Computed values

With RPBE//r2SCAN+rVV10, we obtain for the etch step (*NH)2(*O)SiF + HF(g) + HF(g) → (*NH)(*O)SiF2···*NH2 + HF(g) (HF adding across the Si-N back bond, with a second HF as the proton's relay; NH in place of two of the site's O neighbours) on hydroxylated α-cristobalite SiO2(101) with 4.9 single silanols per nm² (1.63 nm² supercell) (remark: not checked against measurements) a co-adsorption energy of both molecules before reaction (negative if bound) of -0.51 eV, a reaction energy (from the separated reactants to the separated products) of 0.00 eV, a reaction energy (from the separated reactants to the separated products, at the best site found) of 0.03 eV and a reaction energy (from the separated reactants to the adsorbed products, before desorption) of -0.36 eV.
Calculations on an In atom (bonded to 5 O; to 6 O without the defect; 3.18 Å from the defect) at interstitial H (charge -1; as H on metal; nearest metals Ga at 1.7 Å, Zn at 1.7 Å, In at 3.0 Å, Ga at 3.0 Å and In at 3.2 Å) in amorphous In-Ga-Zn oxide (In:Ga:Zn = 2:2:1) with r2SCAN (remark: not checked against measurements; a learned potential made the glass; usually not the lowest form at this charge; includes a lasting rearrangement of the glass; without the cell's charged background, about 0.2 eV higher per unit of positive charge; with the core hole its sign may differ) yield an initial-state In 1s binding-energy shift (relative to its element's mean in the defect-free film) of 0.10 eV and an initial-state In 1s binding-energy shift (relative to the same atom without the defect) of 0.39 eV.
With transition-state theory with Eckart tunneling on ωB97M-V//ωB97X-D3(BJ), we obtain for the gas-phase reaction CH3CH2SH + Si(NH2)4 → NH3 + Si(NH2)3(SCH2CH3) (second reactant: a molecular model of an amino group; surface modeled: silicon nitride) (remark: not checked against measurements; part of the path wasn't followed, so the barrier may be higher) a log10 of the rate constant in cm³ molecule⁻¹ s⁻¹ (100 °C, high-pressure limit) of -26.4, a log10 of the rate constant in cm³ molecule⁻¹ s⁻¹ (200 °C, high-pressure limit) of -24.0, a log10 of the rate constant in cm³ molecule⁻¹ s⁻¹ (300 °C, high-pressure limit) of -22.4 and a log10 of the rate constant in cm³ molecule⁻¹ s⁻¹ (400 °C, high-pressure limit) of -21.3.
With r2SCAN, we obtain for an O atom (bonded to 1 Ga and 2 Zn; 3.33 Å from the defect) at an O vacancy holding one H (charge +1; as H on metal; the missing O was bonded to 1 In and 2 Ga; nearest metals In at 1.9 Å, Ga at 2.4 Å, Ga at 2.7 Å, Zn at 3.2 Å and Zn at 3.3 Å) in amorphous multicomponent oxide with In, Ga and Zn cations in a mole ratio of 2:1:1 (remark: not checked against measurements; a learned potential made the glass; without the cell's charged background, about 0.2 eV higher per unit of positive charge; with the core hole its sign may differ) an initial-state O 1s binding-energy shift (relative to its element's mean in the defect-free film) of -0.52 eV and an initial-state O 1s binding-energy shift (relative to the same atom without the defect) of 0.01 eV.
With ωB97M-V//ωB97X-D3(BJ), we obtain for the gas-phase ion-pair formation e⁻ + TiCl2Br2 → TiCl2Br⁺ + Br⁻ + e⁻ (remark: not checked against measurements) a thermochemical threshold energy at 0 K of 8.71 eV.
Calculations on bond breaking in a free VBr molecule to give neutral V and Br atoms with ωB97M-V//ωB97X-D3(BJ) (remark: not checked against measurements; includes a large, rough spin-orbit shift; a ground state's spin is unsure) yield a bond dissociation energy at 0 K of 3.59 eV.
Calculations on the P(Hf) defect in monoclinic HfO2 in P21/c (RTA at 300 K, 1×10²⁰ cm⁻³ defects in the -1 charge state, P displaced from the lattice site on relaxation, without phonon–carrier scattering) with PBEsol (partly with r2SCAN force constants) + T-matrix and Boltzmann transport (remark: the same calculation in r2SCAN missed its lab check on dopants that give free carriers; the defect's scattering is probably a little low; the host's anharmonic force constants fit less well than usual) yield a phonon frequency (below which 50% of the heat is carried) of 2.1 THz and a phonon mean free path (below which 50% of the heat is carried) of 41 nm.
With r2SCAN on r2SCAN+rVV10 geometries, we obtain for a Si atom (bonded to 2 H and N, and to 2 W of the surface; one of 2 alike) of intact adsorbed trisilylamine on bare W(110) (coverage 0.88 per nm²) (remark: partly dissociated, with a bond stretched by over 18%; at best metastable, as a reacted form is lower) a Bader charge of Si (ground state) of 1.95 e, a Bader charge of Si (with the core hole, counting its charge) of 1.02 e and an adsorbate's gain of Bader electrons with the core hole (which overstates the charge transfer) of 1.25.
With optB88-vdW//rev-vdW-DF2, we obtain for the NH2* + O* → NH* + OH* step on the (111) surface of Cu (remark: not checked against measurements) a reaction energy (each species adsorbed separately) of -0.13 eV.
Calculations on a Zn atom (bonded to 4 O; 3.09 Å from the defect) at interstitial H (charge -1; as H on metal; nearest metals Zn at 1.6 Å, Zn at 1.7 Å, Zn at 2.9 Å, Zn at 3.1 Å and In at 3.3 Å) in low-density non-crystalline InGaZnO4 (mass density 5.53 g/cm³) with LAK on r2SCAN geometries (remark: such values missed their lab check; a learned potential made the glass; usually not the lowest form at this charge) yield a quadrupole coupling C_Q of ⁶⁷Zn of 22.4 MHz.
With B2GP-PLYP-D3(BJ)//ωB97X-D3(BJ), we obtain for dissociative electron attachment to gas-phase SbBr2(NH2) yielding Br⁻ and SbBr(NH2) (remark: not checked against measurements) a thermochemical threshold energy at 0 K of -0.36 eV.
Calculations on scission of surface-bound CH3N(C)CHC into surface-bound CH3NC and CHC on Ni(111) with rev-vdW-DF2 yield a C-N distance in the transition state (breaking bond) of 2.05 Å, a magnitude of the transition state's imaginary frequency (rigid slab) of 388 cm-1, a net Bader charge on the adsorbate in the transition state of -0.81 e and a zero-point correction to the forward barrier of -0.12 eV.
With transition-state theory on r2SCAN+rVV10, we obtain for the reaction Si-H + HCl → Si-Cl + H2 of one molecule with one Si-H bond in amorphous hydrogenated silicon carbonitride (a-SiCN:H) containing 39 at.% hydrogen (Si36N22C28H54 model) (one representative bond, length 1.49 Å, reacting Si center with 2 H and 2 C neighbors, departing H with 1 Si) (remark: not checked against measurements; the glass is a bond-switching model; no tunnelling or back reaction) a log10 of the prefactor in s⁻¹ (including the zero-point term, 25 °C) of 12.7, a log10 of the rate constant in s⁻¹ (once the molecule is beside the bond, 400 °C) of 1.5, a log10 of the rate per bond in s⁻¹ (in equilibrium with the gas at 1 bar, 400 °C) of -1.3, a log10 of the prefactor in s⁻¹ (including the zero-point term, 400 °C) of 12.7, a log10 of the rate constant in s⁻¹ (once the molecule is beside the bond, 900 °C) of 6.4 and a log10 of the rate per bond in s⁻¹ (in equilibrium with the gas at 1 bar, 900 °C) of 1.8.
Calculations on the first transition state in the aqueous cleavage of the Si-H bond of Si(GeH3)(SiH3)2-H (a cluster model of SiGe) by HF (3 further explicit waters, etchant at 1 mol/L, associative path; at this point: Si-F forms and 2 H transfers) with ωB97M-V/SMD//B3LYP-D4 yield a Si-H Wiberg bond order (bond to the leaving group) of 0.91, an intrinsic atomic orbital charge on the central Si of 0.38 e, an intrinsic atomic orbital charge on the leaving H of -0.14 e and a Si-F Wiberg bond order (forming bond) of 0.27.
With PBE0-D3(BJ) on r2SCAN+rVV10 geometries, we obtain for one CH4 molecule in organosilicate glass (SiCOH) with one methyl group to three Si (modelled as Si30C10O55H30) (at one cell's bottleneck, centred 1.27 Å from the nearest atom of the undisturbed glass, closest contact H to H 2.01 Å) (remark: not checked against measurements; the glass is a bond-switching model) a barrier to permeation (highest point of the easiest path through the glass, relative to the free gas) of 0.49 eV and a barrier to diffusion (highest point of the easiest path through the glass, relative to the lowest site) of 0.77 eV.
Calculations on W(CH3)* + H* → W* + CH4* on an Si-terminated tetragonal-phase WSi2(112) slab with rev-vdW-DF2 (remark: this method missed its lab check; probably too high; only an estimate, as no saddle converged) yield an activation barrier from the separately adsorbed reactants of 1.22 eV.
Calculations on the gas-phase ion-pair formation e⁻ + GeMeCl → GeCl⁺ + CH3⁻ + e⁻ with ωB97M-V//ωB97X-D3(BJ) (remark: not checked against measurements) yield a thermochemical threshold energy at 0 K of 9.97 eV.
Calculations on the In(NH2) + NH2 dissociation channel of the isolated In(NH2)2 molecule with B2GP-PLYP-D3(BJ)//ωB97X-D3(BJ) (remark: not checked against measurements) yield a bond dissociation energy at 0 K of 1.13 eV.
Calculations on the etch step (*Si)SiCl3 + HCl(g) → *SiH + SiCl4(g) (HCl breaking the last Si-Si back bond; once the site has reacted with 2 Cl2) on Si0.5Ge0.5(100)-(2×1) with one Cl per dimer atom (1.22 nm² supercell) with r2SCAN+rVV10 (remark: this method missed its lab check on barriers; a barrierless path may exist; a higher saddle may lie on the way; includes the strain of a crowded layer; one random arrangement of the alloy; other bonds change too; the saddle covers only a later part of the step) yield an activation barrier (from the start of the path) of 0.90 eV and a transition-state energy (relative to the separated reactants) of -0.29 eV.
Calculations on the Li–S pair (neutral atoms, isolated) (lowest state found, E(AB) − E(A) − E(B)) with scalar-relativistic CCSD(T) (remark: not checked against measurements) yield an interaction energy (1.3 Å apart) of 4.036 eV, an interaction energy (1.4 Å apart) of 1.745 eV, an interaction energy (1.5 Å apart) of 0.149 eV and an interaction energy (1.6 Å apart) of -0.929 eV.
Calculations on Ti(NH)I3 on the mixed nitrogen/titanium-terminated TiN (100) surface with rev-vdW-DF2 yield a shortest bond from adsorbate Ti to surface N of 1.98 Å, a shortest bond from adsorbate Ti to surface Ti of 2.83 Å, a shortest bond from adsorbate I to surface Ti of 2.89 Å, a shortest bond from adsorbate N to surface Ti of 2.00 Å, a longest Ti-I bond length within the adsorbate of 2.90 Å and a Ti-N bond length within the adsorbate of 1.83 Å.
With ωB97X-D3(BJ), we obtain for the gas-phase reaction Si(CH3)3(NHSi(CH3)3) + Si(OH)(CH3)(OSiH3)2 → Si(CH3)(OSiH3)2(OSi(CH3)3) + Si(CH3)3(NH2) (second reactant: a molecular model of a silanol beside a methyl; surface modeled: a low-k organosilicate) a Si-N distance (reacting bond in the first reactant) of 1.73 Å, a Si-N Mayer bond order (reacting bond in the first reactant) of 1.08, a Hirshfeld charge on the Si at the reaction site in the first reactant of 0.42 e, a H-O distance (reacting bond in the second reactant) of 0.96 Å and a H-O Mayer bond order (reacting bond in the second reactant) of 0.93.
Calculations on the gas-phase dissociative electron attachment e⁻ + NHiPr → NiPr⁻ + H (parent molecule: isopropylaminyl radical) with PBE0-D3(BJ)//ωB97X-D3(BJ) (remark: not checked against measurements) yield a thermochemical threshold energy at 0 K of 3.33 eV.
Calculations on the Pt(Si) defect in beta-Si3N4 in P63/m (N↑ − N↓ equivalent to 0 μB at q = 0 and 1 μB at q = -1) with HSE06 yield a mass-weighted displacement ΔQ between the charge states (0/-1) of 3.26 amu^½ Å and a largest displacement of an atom between the charge states (0/-1) of 0.29 Å.